Calculated properties

We ran PET-OMat-S (machine-learned potential) on cubic Ba2IrPdO6 in Fm-3m, no. 225 (remark: not the ground state) and found that its polycrystalline P-wave velocity is 4.345 km/s, its transverse sound velocity v_t of the polycrystalline aggregate is 1.667 km/s and its θ_D from elastic constants is 232.6 K.